First-principles data

- Ag₁₀Si₃S₁₁ [P1̄], point defect P_Si, 2i, frac. coords. 0.48 0.21 0.46, growth conditions minimizing the defect's E_form: r2SCAN with HSE06 band edges (remark: further charges may be stable) energy of defect formation with the Fermi level at the gap centre 0.55 eV
- Zn₂GeSiN₄ [P2₁], point defect Si_Ge, μi fixed by the host's decomposition phases: r2SCAN with HSE06 band edges energy of defect formation with the Fermi level at the gap centre -0.10 eV
- Tb₂Ti₂O₅S₂ [I4/mmm], point defect N_O, at (0, 0.5, 0.1), Wyckoff 8g, synthesis conditions most conducive to this defect: r2SCAN with HSE06 band edges (remark: further charges may be stable) energy of defect formation with the Fermi level at the gap centre 1.26 eV
- Ba5SrO6 [C2/m], La on Sr's site, in the growth that favours it most: r2SCAN with HSE06 band edges (remark: Its formation energy is below zero at every Fermi level, so either the crystal takes up this defect in bulk, or a competing phase that would limit it isn't listed) energy of defect formation with the Fermi level at the gap centre -1.87 eV
- Pb4O(BO3)(PO4) [P21/c], interstitial H, in the growth that favours it most: r2SCAN with HSE06 band edges energy of defect formation with the Fermi level at the gap centre 0.61 eV
- La₂SiO₄Se [Pbcm], point defect P_Si, under the most favorable growth conditions for the defect: r2SCAN with HSE06 band edges energy of defect formation with the Fermi level at the gap centre 1.01 eV
- Rb2Se2 [P-62m], Se vacancy, site 2e at 0 0 0.3, in the growth that favours it most: r2SCAN+rVV10 with HSE06 band edges energy of defect formation with the Fermi level at the gap centre 0.30 eV
- laurionite-type Ba(OH)I, point defect K_Ba, under the most favorable growth conditions for the defect: r2SCAN+rVV10 with HSE06 band edges (remark: further charges may be stable) energy of defect formation with the Fermi level at the gap centre 0.28 eV
- ZnSiAsP [Cc], point defect Hᵢ, under the most favorable growth conditions for the defect: r2SCAN with HSE06 band edges energy of defect formation with the Fermi level at the gap centre 1.85 eV
- alpha-BaZn2As2 [Pnma], interstitial H, in the growth that favours it most: r2SCAN with HSE06 band edges energy of defect formation with the Fermi level at the gap centre 1.55 eV
- 3C-SiC, point defect As_Si, under the most favorable growth conditions for the defect: r2SCAN with HSE06 band edges (remark: further charges may be stable) energy of defect formation with the Fermi level at the gap centre 1.17 eV
- Ag₂CdSiTe₂Se₂ [C2], point defect Fe_Cd, under the most favorable growth conditions for the defect: r2SCAN+rVV10 with HSE06 band edges energy of defect formation with the Fermi level at the gap centre 0.25 eV
- Ca₂SnO₄ [Imma], point defect Vac_O, lattice site 8h, frac. coords 0 0.04 0.25, in the growth limit where the defect forms most readily: r2SCAN with HSE06 band edges (remark: further charges may be stable) energy of defect formation with the Fermi level at the gap centre 0.84 eV
- Ca₈AsP₃I₄ [R3̄m], point defect As_P, under the most favorable growth conditions for the defect: r2SCAN+rVV10 with HSE06 band edges energy of defect formation with the Fermi level at the gap centre -0.03 eV
- CdGaPS [R3m], point defect In_Cd, under the most favorable growth conditions for the defect: r2SCAN with HSE06 band edges energy of defect formation with the Fermi level at the gap centre -0.16 eV
- Ca2Al2Sn2O9 [Pbcn], Sn vacancy, in the growth that favours it most: r2SCAN with HSE06 band edges (remark: further charges may be stable) energy of defect formation with the Fermi level at the gap centre 7.15 eV